Computed values

| crystal | case | functional | remark | Gibbs energy of activation at 25 °C taken as the largest increase from the reactants or any preceding minimum [kJ/mol] | log10 of the Eyring rate constant per bond (s⁻¹) at 25 °C and 1 M etchant |
|---|---|---|---|---|---|
| HF$_{2}$⁻ attack on a SiF$_{3}$-OSiH$_{3}$ cluster representing SiO$_{2}$ with Si–O bond rupture in aqueous medium | 1 M etchant, 6 more waters treated explicitly, associative channel | LC-ωPBE-D3(BJ)/SMD//B3LYP-D4 | this method missed its lab check | 31.8 | 7.2 |